Simulation summary

Calculations on BiTe in P-3m1 with r2SCAN+rVV10 yield a density ρ of 8.00 g cm⁻³, an energy relative to competing phases of 4 meV/atom, a crystal binding energy relative to isolated atoms of 2.75 eV per atom and a D(EF) of 0.02 per eV per atom. When it is measured, the density is 8.23 g/cm³ (tsumoite, calculated from X-ray cell).

Calculations on Fe6CoSi in P4/mmm with r2SCAN+rVV10 yield an incompressibility of 187 GPa.

With r2SCAN meta-GGA, we obtain for the (11-20) surface of CdIn4P4Se in R3m a VBM depth below vacuum of 5.46 eV.

Calculations on a (0001) slab of potassium gold antimonide (K3Au3Sb2) in R-3m, no. 166 with r2SCAN+rVV10 yield a specific surface energy of 0.31 J m-2.

With DFT-LDA, we obtain for vanadium telluride (VTe4) in P4/mcc, no. 124 (compare: elements) a LDA equilibrium volume of 26.42 Å³ per atom, a formation energy in the local density approximation of -0.185 eV per atom and a maximum local magnetic moment (LDA) of 0.00 μ_B.

With r2SCAN meta-GGA, we obtain for scandium bismuth phosphide (Sc2BiP) in P63/mmc, no. 194 an incompressibility of 80 GPa.

With r2SCAN meta-GGA, we obtain for ScAlCO in P63mc, no. 186 a density ρ of 3.58 g cm⁻³, an energy relative to competing phases of -36 meV/atom and a crystal binding energy relative to isolated atoms of 6.45 eV per atom.

With r2SCAN meta-GGA, we obtain for a (100) slab of Ca2Ta2O7 (calcium pyrotantalate) in Imma, no. 74 a specific surface energy of 1.46 J m-2.

Calculations on a (11-24) slab of potassium mercury antimonide (KHgSb) in P63/mmc, no. 194 with the study of adsorption in HSE06 (starting from r2SCAN's structures) (remark: at this coverage) yield a HSE06 adsorption energy of H of 0.80 eV.

With r2SCAN meta-GGA, we obtain for intermetallic Cd7Ga in P-6m2, no. 187 a mean atomic volume of 21.9 Å³ per atom.

With r2SCAN+U, we obtain for Cu2NiSiO5 in C2/m, no. 12 an E_form of -1.65 eV per atom.

With r2SCAN+rVV10, against HSE06's band edges, we obtain for selenium replacing iodine (SeI) in AcH2I in P-3m1, no. 164 a donor energy level below the bottom of the conduction band of 1.97 eV, a defect acceptor level above the valence band edge of 1.54 eV and a depth of the deepest CTL from the closest band edge of 1.54 eV.